First-principles data

orthorhombic OsS2 (osmium disulfide) [Pnnm], (100) slab, 13.5 Å thin film
functional: DFT-PBE
remark: doubtful: it includes the strain energy of another functional's geometry
surface energy γ: 2.07 J m⁻²

cubic YPtBi (yttrium platinum bismuthide) [F-43m], (110) slab, 4.8 Å thin film
functional: DFT-PBE
remark: doubtful: the gap is so narrow that the bands may be crossed or inverted
calculated bandgap energy: 0.04 eV

L12 AgPt3
functional: DFT-PBE
electronic DOS in a window of about ±0.2 eV centered on the Fermi energy: 0.907 states/eV per atom
Fermi velocity averaged over the Fermi surface: 4.303 10⁵ m/s

rhombohedral Mo3CP2 (10-10) [R32], 7.8 Å thin film
functional: DFT-PBEsol
electronic DOS in a window of about ±0.2 eV centered on the Fermi energy: 0.610 states/eV per atom

trigonal Ge3Si [P3m1], As dopant on a Ge site (As_Ge) (site 2 of 6), dopant: As, 4.17%
functional: DFT-PBEsol
lattice parameter a: 3.977 Å
lattice parameter c: 12.99 Å
⟨dNN⟩ (dopant site, 4-fold coordination): 2.498 Å
relative variation of the volume per atom: 0.417 %

GaIn2PAs2 [I-4m2]
functional: DFT-PBE
lattice parameter a: 4.216 Å
lattice parameter c: 17.94 Å
D_calc: 5.001 g/cm^3
mean nearest-neighbour (NN) spacing: 2.551 Å
closest atom–atom distance: 2.520 Å

trigonal Ge3Si3C2 [P3m1], neutral missing Ge atom (V_Ge) (next to 1 C), 32-site supercell, all Δμ = 0 relative to the elemental phases
functional: DFT-r2SCAN
remark: doubtful: it includes the strain energy of another functional's geometry
defect formation enthalpy ΔHf: -0.72 eV

TaB [Cmcm], (001) surface, 6.3 Å film
functional: PET-MAD-S 1.6 (machine-learned potential)
surface energy γ: 3.71 J m⁻²

RhCo [C2/m], (001) surface, 3.9 Å film
functional: DFT-r2SCAN
net spin moment: 1.57 μB/atom

tetragonal In5As3Sb2 [I-4m2]
functional: DFT-PBEsol
bulk modulus K: 50 GPa

Rh (rhodium), (110) slab, 8.0 Å thin film
functional: DFT-PBEsol
surface energy γ: 2.84 J m⁻²

orthorhombic Ag3Cu3In2 [Pmm2]
functional: optB88-vdW
electronic DOS in a window of about ±0.4 eV centered on the Fermi energy: 0.314 states/eV per atom